Computed values

Q: What does transition-state theory on PBEsol give for one adsorbed magnesium atom at a step with a triangular microfacet (B type) on the (111) surface of platinum (remark: the same calculation in r2SCAN+rVV10 missed its lab check on barriers; the prefactor is assumed, and may be tenfold off)?
A: The interlayer mass-transport rate per path, exchange mechanism, downward, at 25 °C is 0.020 s⁻¹, the interlayer mass-transport rate per path, exchange mechanism, downward, at 100 °C is 14 s⁻¹, the interlayer mass-transport rate per path, exchange mechanism, downward, at 250 °C is 26000 s⁻¹ and the interlayer mass-transport rate per path, exchange mechanism, downward, at 400 °C is 1.6e+06 s⁻¹.

Q: What does r2SCAN give for a Ga atom (bonded to 5 O; to 6 O without the defect; 2.30 Å from the defect) at an O vacancy (charge 0; the missing O was bonded to 1 In, 2 Ga and 1 Zn; nearest metals Ga at 1.5 Å, Zn at 1.7 Å, Ga at 2.3 Å, In at 2.3 Å and Ga at 3.5 Å) in amorphous In-Ga-Zn oxide (In:Ga:Zn = 1:4:1) (remark: not checked against measurements; a learned potential made the glass; with the core hole its sign may differ)?
A: The Ga 1s binding energy shift in the initial-state approximation, relative to the Ga mean in the pristine film is 0.25 eV and the change in the atom's initial-state Ga 1s binding energy on introducing the defect is 0.35 eV.

Task: estimate the r²SCAN+rVV10 result for Si(111), with one OH on each top Si atom, after replacing 2.6 OH per nm² by Cl (1.15 nm² cell) (remark: from a provisional projection).
Answer: mean ICOHP for Cl-Si pairs where the added Cl binds to 1 Si -6.66 eV and average covalent bond order ICOBI between Cl and Si for newly added Cl bonded to 1 Si 0.85

Q: What does TASK give for V_O with added N near the a-Al$_{2}$O$_{3}$/a-InGaZnO$_{4}$ interface (5.1 Å into the amorphous Al2O3 from interface 2) (remark: one site in one model; a metastable level in HSE06; the defect moves or rebonds away from this site; includes a wider rearrangement of the stack; an unsure charge correction; the same calculation in HSE06 missed its lab check)?
A: The (+3/+2) charge transition level above the a-InGaZnO$_{4}$ VBM is 1.10 eV.